Gd2AgAl3 in R-3m, #166; r²SCAN; Ag–Al nearest-neighbor distance: 2.77 Å; Gd–Al nearest-neighbor distance: 3.26 Å
Ac2UNpN6 in Fm-3m; r²SCAN; Np–N nearest-neighbor distance: 2.14 Å; U–N nearest-neighbor distance: 2.15 Å; Ac–N nearest-neighbor distance: 3.03 Å
AgCd3Br8 in C2/m, #12; r²SCAN+rVV10; Ag–Br nearest-neighbor distance: 2.60 Å; Cd–Br nearest-neighbor distance: 2.73 Å
HgSnSe in Cmcm, #63; r²SCAN+rVV10; Sn–Se nearest-neighbor distance: 2.74 Å; nearest-neighbour Hg–Hg distance: 3.06 Å
Nb2RhIrGe2 in Pm, #6; r²SCAN; Rh–Ge nearest-neighbor distance: 2.56 Å; Nb–Rh nearest-neighbor distance: 2.57 Å; Ir–Ge nearest-neighbor distance: 2.58 Å
Mg6Ag3Zn in P2_1/m, #11; r²SCAN; Mg–Ag nearest-neighbor distance: 2.78 Å; Mg–Zn nearest-neighbor distance: 2.78 Å; nearest-neighbour Mg–Mg distance: 2.93 Å
RbBi4S6 in Cmcm, #63; r²SCAN+rVV10; Bi–S nearest-neighbor distance: 2.59 Å; Rb–S nearest-neighbor distance: 3.21 Å
P in P2/m, #10; r²SCAN+rVV10; nearest-neighbour P–P distance: 2.21 Å
orthorhombic Ag2SO4; r²SCAN; S–O nearest-neighbor distance: 1.49 Å; Ag–O nearest-neighbor distance: 2.36 Å
Cs2Au2PaTe4 in C2/m, #12; r²SCAN+rVV10; Au–Te nearest-neighbor distance: 2.68 Å; Pa–Te nearest-neighbor distance: 3.14 Å; Cs–Te nearest-neighbor distance: 3.83 Å
ScPd5Te in P4/mmm, #123; r²SCAN; Pd–Te nearest-neighbor distance: 2.70 Å; nearest-neighbour Pd–Pd distance: 2.80 Å; Sc–Pd nearest-neighbor distance: 2.80 Å
Sc2IrCuGa4 in Amm2; r²SCAN; Cu–Ga nearest-neighbor distance: 2.49 Å; Ir–Ga nearest-neighbor distance: 2.54 Å; Sc–Cu nearest-neighbor distance: 2.76 Å; Sc–Ir nearest-neighbor distance: 2.78 Å
Cs4NpS4 in I-42m, #121; r²SCAN+rVV10; Np–S nearest-neighbor distance: 2.55 Å; Cs–S nearest-neighbor distance: 3.49 Å
Pd3PtAu in P2_1/c, #14; r²SCAN; nearest-neighbour Pt–Pt distance: 2.72 Å; nearest-neighbour Pd–Pd distance: 2.73 Å; Pd–Pt nearest-neighbor distance: 2.74 Å; Pd–Au nearest-neighbor distance: 2.78 Å
Cs2PdH4F10 in P2_1/c, #14; r²SCAN; H–F nearest-neighbor distance: 0.96 Å; Pd–F nearest-neighbor distance: 1.91 Å; Cs–F nearest-neighbor distance: 3.09 Å
BaNiPuS4 in P-1; r²SCAN; Ni–S nearest-neighbor distance: 2.19 Å; Pu–S nearest-neighbor distance: 2.72 Å; Ba–S nearest-neighbor distance: 3.04 Å
RbSrPO4 in P2_1/m, #11; r²SCAN; P–O nearest-neighbor distance: 1.54 Å; Sr–O nearest-neighbor distance: 2.51 Å; Rb–O nearest-neighbor distance: 2.94 Å
HfTiCr4 in F-43m, #216; r²SCAN; nearest-neighbour Cr–Cr distance: 2.45 Å; Hf–Cr nearest-neighbor distance: 2.88 Å; Ti–Cr nearest-neighbor distance: 2.88 Å
Nb14RuPd in Cmmm; r²SCAN; Nb–Ru nearest-neighbor distance: 2.74 Å; nearest-neighbour Nb–Nb distance: 2.77 Å; Nb–Pd nearest-neighbor distance: 2.79 Å
Tl3DyAs2O6 in P-3m1; r²SCAN; As–O nearest-neighbor distance: 1.77 Å; Dy–O nearest-neighbor distance: 2.26 Å; Tl–O nearest-neighbor distance: 2.97 Å
C14H14Cu2I2N4 in C2/c, #15; r²SCAN+rVV10; C–H nearest-neighbor distance: 1.08 Å; C–N nearest-neighbor distance: 1.30 Å; Cu–N nearest-neighbor distance: 2.03 Å; Cu–I nearest-neighbor distance: 2.57 Å
SrAgMgF6 in P42nm; r²SCAN; Mg–F nearest-neighbor distance: 1.95 Å; Ag–F nearest-neighbor distance: 2.11 Å; Sr–F nearest-neighbor distance: 2.32 Å
NbRhZn in P6_3/mmc, #194; r²SCAN; Rh–Zn nearest-neighbor distance: 2.54 Å; nearest-neighbour Nb–Nb distance: 2.66 Å
Y4PdAg2Al in R-3m; r²SCAN; Y–Pd nearest-neighbor distance: 3.00 Å; Y–Ag nearest-neighbor distance: 3.03 Å; Y–Al nearest-neighbor distance: 3.15 Å
Ni5IrCu2 in Immm, #71; r²SCAN; nearest-neighbour Cu–Cu distance: 2.51 Å; Ni–Ir nearest-neighbor distance: 2.51 Å; nearest-neighbour Ni–Ni distance: 2.51 Å
Cs3K2AuBi2 in R-3m; r²SCAN+rVV10; Au–Bi nearest-neighbor distance: 2.75 Å; K–Bi nearest-neighbor distance: 3.64 Å; Cs–Au nearest-neighbor distance: 3.70 Å; Cs–K nearest-neighbor distance: 3.89 Å
Rb2SiSeS2 in C2/m, #12; r²SCAN+rVV10; Si–S nearest-neighbor distance: 2.07 Å; Si–Se nearest-neighbor distance: 2.22 Å; Rb–S nearest-neighbor distance: 3.27 Å
ZrF4 in I4_1/amd, #141; r²SCAN; Zr–F nearest-neighbor distance: 2.06 Å
KLaSiS4 in P2_1, #4; r²SCAN+rVV10; Si–S nearest-neighbor distance: 2.10 Å; La–S nearest-neighbor distance: 2.89 Å; K–S nearest-neighbor distance: 3.23 Å
V4InAl in P4/mmm; r²SCAN; nearest-neighbour V–V distance: 2.55 Å; V–Al nearest-neighbor distance: 2.72 Å; V–In nearest-neighbor distance: 2.88 Å
Ti2CoSi2 in P4/mbm, #127; r²SCAN; Co–Si nearest-neighbor distance: 2.27 Å; Ti–Si nearest-neighbor distance: 2.53 Å
Nb4MnSi3 in I4/mcm; r²SCAN; nearest-neighbour Mn–Mn distance: 2.48 Å; nearest-neighbour Si–Si distance: 2.48 Å; Mn–Si nearest-neighbor distance: 2.50 Å; Nb–Si nearest-neighbor distance: 2.62 Å